Calculated properties

formula & system & theory & shortest Rh-Rh bond distance [Å] & maximum Rh–Rh bond length [Å] & rhodium–nitrogen bond distance to the adsorbate [Å] \\
\hline
bare Rh(111) surface & surface Rh atom (bonded to 9 Rh, and to N of the adsorbate; 0.2 Å above the adsorbate-free surface's top heavy atom) beside intact adsorbed SiMe3(NMe2), coverage 1.01 per nm² & r2SCAN+rVV10 & 2.70 & 2.80 & 2.25 \\